Simulation summary

Compound  Space group  Method  Result
NbNi2Te3  P2_1/m, No. 11  r²SCAN+rVV10  elastic constant (C11) 40.7 GPa; elastic constant (C12) 26.5 GPa; elastic constant (C13) 24.7 GPa; elastic constant (C22) 93.3 GPa; elastic constant (C23) 31.5 GPa; elastic constant (C33) 93.7 GPa
ordered Hg0.5Cd0.5Se  Cm, No. 8  r²SCAN+rVV10  elastic constant (C46) 5.2 GPa
GdPSe2S2  P-1  r²SCAN+rVV10  electrons per atom (filled shells, S 3p) 4.5; band centre from the valence band top (filled shells, S 3p) -2.35 eV
FePt8  I4/mmm  DFT (r2SCAN)  magnetisation 0.51 T; spin polarisation at Fermi level 4 %
Sc3MgGa2  P4/mmm, No. 123  DFT (r2SCAN)  states at the Fermi level 0.56 per eV per atom
Rb2CeS2Cl2  I4/mmm, No. 139  r²SCAN+rVV10 shifted to the HSE06 gap  refractive index at 589 nm (across c) 2.22; refractive index at 589 nm (along c) 1.87
Rb3KAg2Sb2  Pm, No. 6  r²SCAN+rVV10 shifted to the HSE06 gap  refractive index at 589 nm (at 37° from a) 2.78; refractive index at 589 nm (along b) 3.45; refractive index at 589 nm (at 51° from c) 3.58
Sc5Co2Ni  I4/mcm, No. 140  DFT (r2SCAN)  resistivity times mean free path along worst axis 31.5 ×10⁻¹⁶ Ω m²; spin polarisation of current 2 %
Fe5Sb2  Ibam  DFT (r2SCAN)  theoretical band gap 0.00 eV
In5Bi  Cmmm, No. 65  DFT (r2SCAN)  width of hyperbolic range 0.00 eV; mean interband ε2 from 800 to 2500 nm 80
Zr3Au4Ge4  Pm, No. 6  hybrid DFT (HSE06)  theoretical band gap 0.00 eV
Y6Pd5Cu  Cmmm, No. 65  DFT (r2SCAN)  interband ε2 (0.5 eV) 28; interband ε2 (0.75 eV) 9.6; interband ε2 (1 eV) 6.5; interband ε2 (1.25 eV) 8.2; interband ε2 (1.5 eV) 10; interband ε2 (2 eV) 8.4